Simulation summary

(221)-oriented Nb₆PdRh surface (Pm3̄, cubic) by r2SCAN => workfunction 3.86 eV